DFT results

beta-Si3N4 (P63/m), (0001) surface, 4.4 Å film by DFT-PBE -> calculated band-gap energy 1.3 eV [experiment: bulk Si3N4 (amorphous): band gap = 5.0 eV (approximate value)]
HfVS$_4$ (P-3m1, no. 164), Fe replacing vanadium, 1 out of 4 by rev-vdW-DF2 -> lattice parameter a 3.455 Å, c lattice constant 11.28 Å, average distance from the dopant site to its 6 nearest neighbors 2.353 Å, volumetric strain based on volume per atom -0.640 %
TlAlF$_4$ (P4/mmm, no. 123) by DFT (r2SCAN) -> relative permittivity ε$_r$ (electronic contribution, averaged over directions) 2.698, mean long-wavelength refractive index 1.643, birefringence (n$_e$ − n$_o$) -0.105
CuAl, (110)-oriented film, roughly 10 Å in thickness, outermost Al sites occupied by Sn by DFT (LDA) -> density of electronic states g(E) within roughly 0.2 eV on either side of the Fermi level 0.301 states/eV per atom
InTe (R3m, no. 160), nanosheet, number of layers: 1 by r²SCAN+D3(BJ) -> valence band maximum below the vacuum level 5.7 eV
NaGaTe₂ (I4/mcm) by DFT-PBEsol -> formation energy -0.6 eV per atom
Ta$_2$MoO$_8$, nanosheet by DFT-PBE -> electron band mass 1.18 m₀
Re$_3$Ni (P6$_3$/mmc, no. 194), (0001) surface, film 6.6 angstroms in thickness by PET-OMat-S (machine-learned potential) -> surface energy 2.9 J m⁻²
Al$_3$PSb$_2$ (I-4m2, no. 119), Se replacing P, 1 out of 5 by DFT (LDA) (remark: doubtful: it includes the strain energy of another functional's geometry) -> substitutional energy 0.3 eV
Mg$_2$SiO$_4$ (Pbam, no. 55), neutral Mg self-interstitial, 28 atoms per supercell by DFT-PBEsol -> calculated largest E$_g$ near the Fermi energy 2.807 eV, calculated E$_{gap}$ (HOMO-LUMO) 1.349 eV [experiment: undoped Mg2SiO4 (forsterite, Pnma): band gap = 8.8 eV (298 K, approximate value)]
zinc-blende SnC (F-43m), (110) surface, 8.9 Å film, hydrogen-capped by PBE0@PBE -> EA 2.1 eV
NbSiC$_2$ (P6$_3$mc, no. 186), (11-20) surface, film 8.0 angstroms in thickness by DFT-PBEsol -> surface energy 1.9 J m⁻²
NiFe, (110)-oriented film, film thickness ~9 Å, {100}-oriented with respect to the parent cubic axes, Mn in place of the outermost Fe by DFT-PBE -> density of electronic states g(E) within roughly 0.2 eV on either side of the Fermi level 0.883 states/eV per atom, spin polarisation of the electronic states near the Fermi level -48.19 %, maximum spin magnetic moment on a single atom 3.712 μ_B
Na2HF (P4/mmm) by DFT-PBEsol -> formation energy -1.5 eV per atom
MgY$_2$C$_2$ (P-6m2, no. 187), (11-20) surface, film 7.5 angstroms in thickness by DFT (r2SCAN) -> valence band maximum below the vacuum level 2.9 eV
HfZrN$_2$ (P4/mmm, no. 123), F replacing N (next to 2 Hf and 4 Zr), +1% biaxial strain in the (001) plane, 1/16 doping by DFT (r2SCAN) -> density of electronic states g(E) within roughly 0.4 eV on either side of the Fermi level 0.304 states/eV per atom
HfNCl (Pmmn, no. 59), neutral N vacancy, 24 atoms per supercell, pure elements as reference by PBE+D3(BJ) -> E$_f$ 4.5 eV
Ga6As3PN2 (P1) by PET-OMat-S (machine-learned potential) -> polycrystalline longitudinal sound velocity 5.434 km s⁻¹, shear sound speed (polycrystalline) 3.166 km s⁻¹, θ$_D$^el 395.8 K
MoSSe (Pnma, no. 62), nanosheet, number of layers: 1 by r²SCAN+D3(BJ)-ATM -> valence band maximum below the vacuum level 5.8 eV
BeGeAsP (I2$_1$2$_1$2$_1$, no. 24) by PET-MAD-S 1.6 (machine-learned potential) -> arithmetic mean of the Voigt and Reuss shear moduli 56.32 GPa, VRH-averaged elastic modulus E 135.4 GPa, highest phonon frequency at q = 0 for the cell used in the calculation 564.1 1/cm, Poisson's ratio from the Hill-averaged bulk and shear moduli 0.202, polycrystalline longitudinal sound velocity 6.020 km s⁻¹, shear sound speed (polycrystalline) 3.679 km s⁻¹
kesterite Cu$_2$ZnSnS$_4$ by DFT-PBEsol -> calculated largest E$_g$ near the Fermi energy 0.209 eV, calculated E$_{gap}$ (HOMO-LUMO) 0.143 eV
Cs$_2$YAgF$_6$ (Fm-3m, no. 225) by DFT (r2SCAN) -> average volume per atom 20 A^3/atom
TiGeO$_4$ (Pnc2, no. 30), Al replacing Ti, 1 out of 4 by DFT-PBE -> lattice parameter a 4.884 Å, cell parameter along the b axis 4.466 Å, c lattice constant 5.447 Å, average distance from the dopant site to its 6 nearest neighbors 1.936 Å, volumetric strain based on volume per atom -1.297 %
BaCl2 (P-62m) by rSCAN -> calculated band-gap energy 5.0 eV
WSi2 (Immm), neutral W vacancy, under -0.5% of biaxial strain in the (100) plane, 27-atom cell by DFT-PBEsol -> density of electronic states g(E) within roughly 0.4 eV on either side of the Fermi level 0.164 states/eV per atom
YAg$_3$AuIn (R3m, no. 160) by DFT-PBE -> density of electronic states g(E) within roughly 0.4 eV on either side of the Fermi level 0.149 states/eV per atom
B20 PtAl, neutral B interstitial, 32 atoms per supercell by DFT (LDA) -> density of electronic states g(E) within roughly 0.4 eV on either side of the Fermi level 0.190 states/eV per atom
PtCuAl4 (P4/mmm), Cd substituting for Cu, 1 in 4 by DFT-PBEsol -> lattice parameter a 4.168 Å, c lattice constant 5.856 Å, average distance from the dopant site to its 8 nearest neighbors 2.703 Å, volumetric strain based on volume per atom 3.129 %
Y$_2$ScAl$_2$InN$_6$ (C2/m, no. 12) by DFT-PBEsol -> electron band mass 0.36 m₀
HfC (Immm, no. 71) by DFT-PBEsol -> average volume per atom 12 A^3/atom
MgCd$_2$Te$_3$ (Cm, no. 8) by DFT (r2SCAN) -> lattice parameter a 7.989 Å, cell parameter along the b axis 13.84 Å, c lattice constant 4.619 Å, mass per unit volume 5.037 g cm⁻³, mean nearest-neighbor separation 2.809 Å, mean bond length at the Te site for 4-fold coordination 2.825 Å
MgPt$_2$Al (P2$_1$, no. 4) by PET-OMat-S (machine-learned potential) -> B$_0$ 144 GPa